gaseous GeMe3(OSiH3), name: trimethyl(siloxy)germane / binary-encounter-Bethe (BEB) theory on Hartree-Fock orbitals with an ωB97M-V threshold (remark: not checked against measurements) / Maxwellian electron-impact ionization rate coefficient at T<sub>e</sub> = 2 eV: 2.7e-16 m³/s / Maxwellian electron-impact ionization rate coefficient at T<sub>e</sub> = 3 eV: 2.6e-15 m³/s / Maxwellian electron-impact ionization rate coefficient at T<sub>e</sub> = 5 eV: 1.9e-14 m³/s / Maxwellian electron-impact ionization rate coefficient at T<sub>e</sub> = 10 eV: 1.1e-13 m³/s